Crystal & Case & Method & Remark & Result \\
\hline
glassy HfSiO$_{4}$ & reaction Si-O + NH3 → Si-NH2 + H-O of one molecule with one Si-O bond, at one 1.62 Å bond picked as typical, with the attacked Si bonded to 4 O, and the leaving O to 2 Si at an angle of 133° to the bond & r²SCAN+rVV10 & a learned potential made the glass; other bonds change too; the search may have missed a lower form & ZPE correction to ΔE$_{rxn}$ (relative to the separated gas molecule and glass) 0.15 eV \\
F/Si(100)-(2×1) with F-Si-Si-F dimers & etch step F(g) → F (on the site's neighbour Si), with the surface's Si-Si parted (the first reaction of F• near the Si-Si back bond of (*Ge)(*Si)(*SiF)SiF; Ge in place of one of the site's Si neighbours), 1.18 nm² cell & r²SCAN+rVV10 & - & zero-point vibrational energy (ZPVE) contribution to the reaction energy from isolated reactants to product 0.05 eV \\
α-AlF$_{3}$(11$\bar{2}$0) surface & ligand transfer F* + SiHCl(CH3)2 → Cl* + SiHF(CH3)2, which hands Cl to a top Al atom (originally bonded to 5 F), 1.39 nm² cell & r²SCAN+rVV10 & the ligand ends on another atom & difference in zero-point vibrational energy between the separated products and the separated reactants 0.00 eV \\
clean AlN(000$\bar{1}$)-(2×2) with Al adatoms & reaction Si2H6(g) → SiH3* + SiH3* (dissociative adsorption; SiH3 goes to the N rest atom and SiH3 to the Al adatom) at an adatom and the nearest rest atom (bare Al and bare N), 1.00 nm² cell & r²SCAN+rVV10 & - & zero-point correction to ΔE$_{rxn}$, from the separated reactants to the product 0.04 eV \\
bare anatase TiO$_{2}$ (001) slab & etch step *TiCl + HCl(g) → *TiCl-Cl + H (on 1 O) (HCl splitting its H-Cl bond; once the site has reacted with 1 HCl), 1.28 nm² cell & r²SCAN+rVV10 & other bonds change too; the product isn't quite the equation's; the surface is metastable, as it has a lower form & change in zero-point energy from the separated reactants to the product 0.10 eV \\
fluorinated w-ZnO(0001) bearing 5.6 bridging F per nm² & etch step *ZnF + HCl(g) → *ZnF-Cl + H (on 1 F), where Cl is shared with Zn (HCl splitting its H-Cl bond), at a site with one Zn that starts bonded to O at 1.93, O at 1.93, O at 1.94 and F at 2.07 Å, 1.08 nm² cell & r²SCAN+rVV10 & the polar slab has an unscreened field & zero-point vibrational energy (ZPVE) contribution to the reaction energy from isolated reactants to product 0.12 eV \\
GaN(10$\bar{1}$0) surface, no adsorbates or surface termination groups & reaction H2S → SH* + H* (dissociative adsorption), 0.99 nm² cell & r²SCAN+rVV10 & - & zero-point correction to ΔE$_{rxn}$, from the separated reactants to the product 0.17 eV \\
glassy La$_{2}$O$_{3}$ & reaction La-O + NH3 → La-NH2 + H-O of one molecule with one La-O bond, at one 3.6 Å bond picked for a low transition state and for a low product, with the attacked La bonded to 6 O, and the leaving O to 4 La at angles of 75°, 89°, 133° and 148° to the bond & r²SCAN+rVV10 & a learned potential made the glass; other bonds change too; the molecule falls apart with no barrier; the attacked bond doesn't fully break; counted from a lower form of the glass & ZPE correction to ΔE$_{rxn}$ (relative to the separated gas molecule and glass) 0.08 eV \\
Ni(111) with 1.2 Cl per nm² on its terrace & etch step *NiCl + *Cl → NiCl2(g) (the Ni is an adatom, and takes Cl from the terrace), 0.83 nm² cell & r²SCAN+rVV10 & the open-shell product is less sure & zero-point contribution to ΔE$_{rxn}$ to the separated products -0.03 eV \\
clean Si(001)-2×1 at an in-plane strain of +1.5% & reaction Sn (adatom) + Si (top layer) → Sn (top layer) + Si (adatom) (an adatom's exchange into the top layer), 2.44 nm² cell & r²SCAN+rVV10 & - & change in zero-point energy on reaction 0.00 eV \\
glassy ZnSnO$_{3}$ & reaction Zn-O + H2 → Zn-H + H-O of one molecule with one Zn-O bond, at one 2.06 Å bond picked as typical, with the attacked Zn bonded to 5 O, and the leaving O to 2 Sn and 2 Zn at angles of 104°, 109° and 110° to the bond & r²SCAN+rVV10 & a learned potential made the glass; reducing the cations instead may be far more favourable; the attacked bond doesn't fully break & ZPE correction to ΔE$_{rxn}$ (relative to the separated gas molecule and glass) 0.23 eV \\
hydroxylated SrO-terminated (001) surface of tetragonal SrTiO$_{3}$ with 3.3 Sr–Sr bridging OH/nm² and 3.3 lattice OH/nm² & etch step HCl(g) → Cl (on 2 Sr) + H (on 1 OH), with the surface's Sr-O parted (HCl splitting its H-Cl bond, starting over Sr and O), 1.21 nm² cell & r²SCAN+rVV10 & the surface is metastable, as it has a lower form & change in zero-point energy from the separated reactants to the product 0.15 eV \\